DFT results

* Cs2Ag2TiS4 [P42/mcm], on the r2SCAN+rVV10 structure: evGW0 calculated least direct gap 3.69 eV
* hexagonal lanthanum oxysulfide, r²SCAN-relaxed geometry: CAM-B3LYP calculated least direct gap 7.31 eV